According to BLYP, LaCrCl2F4 (I4/mmm) (nonmagnetic calculation) has an energy relative to the FM-initialized state of 2012 meV per Cr atom.